Simulation summary

Formula & Space group & Case & Functional & Remark & Result \\
\hline
tetragonal AgLuSe2 & P-421m, #113 & gap: HSE06, wavelength: 589, thickness: 500 & r2SCAN with independent particles and HSE06's gap, where absorption reaches 1 per μm & - & photon energy at which absorption reaches 1 per μm 2.43 eV \\
cubic Cs2I6Po & Fm-3m, #225 & - & r2SCAN+rVV10 with independent particles and r2SCAN+rVV10's gap, where absorption reaches 1 per μm & by direct transitions alone, 0.34 eV above the indirect gap & photon energy at which absorption reaches 1 per μm 2.03 eV \\
monoclinic FS2SbSr & P21/m, #11 & - & r2SCAN+rVV10 with independent particles and HSE06's gap, where absorption reaches 1 per μm & - & photon energy at which absorption reaches 1 per μm 0.78 eV \\
hexagonal Mo3O8Zn2 & P63mc, #186 & - & r2SCAN with independent particles and HSE06's gap, where absorption reaches 1 per μm & - & photon energy at which absorption reaches 1 per μm 2.93 eV \\
KSiBO4 & Pna21 & gap: HSE06, wavelength: 589, thickness: 500 & r2SCAN with independent particles and HSE06's gap, where absorption reaches 1 per μm & 1.25 eV above the gap & photon energy at which absorption reaches 1 per μm 8.22 eV \\
tetragonal AsBaCs & P4/nmm, #129 & - & r2SCAN+rVV10 with independent particles and HSE06's gap, where absorption reaches 1 per μm & 0.34 eV above the gap & photon energy at which absorption reaches 1 per μm 1.86 eV \\
CsNbSe2S & Cmc21 & - & an independent-particle absorption spectrum (r2SCAN+rVV10, shifted to HSE06's gap) & - & photon energy at which absorption reaches 1 per μm 1.33 eV; electronic permittivity by independent particles 8.17; spread of the onset of absorption between polarisations 0.40 eV; calculated height of the onset of absorption above the band gap 0.64 eV \\
half-Heusler TiNiSn & F-43m & - & an independent-particle absorption spectrum (r2SCAN, shifted to HSE06's gap) & by direct transitions alone, 0.99 eV above the indirect gap & photon energy at which absorption reaches 1 per μm 1.59 eV \\
rhombohedral AlSSbZn & R3m, #160 & - & r2SCAN+rVV10 with independent particles and HSE06's gap, where absorption reaches 1 per μm & 1.36 eV above the gap & photon energy at which absorption reaches 1 per μm 2.02 eV \\
hexagonal S4Se2W3 & P-62m, #189 & - & r2SCAN+rVV10 with independent particles and HSE06's gap, where absorption reaches 1 per μm & by direct transitions alone, 0.42 eV above the indirect gap & photon energy at which absorption reaches 1 per μm 2.26 eV \\
monoclinic AgF7Sn & Cm, #8 & - & r2SCAN with independent particles and HSE06's gap, where absorption reaches 1 per μm & by direct transitions alone, 0.35 eV above the indirect gap & photon energy at which absorption reaches 1 per μm 2.53 eV \\
KNaTeO3 & P-3 & - & an independent-particle absorption spectrum (r2SCAN, shifted to HSE06's gap) & by direct transitions alone, 0.13 eV above the indirect gap & photon energy at which absorption reaches 1 per μm 4.75 eV \\
orthorhombic BrSSb & Pnma, #62 & - & an independent-particle absorption spectrum (r2SCAN+rVV10, shifted to HSE06's gap) & by direct transitions alone, 0.24 eV above the indirect gap & photon energy at which absorption reaches 1 per μm 2.63 eV \\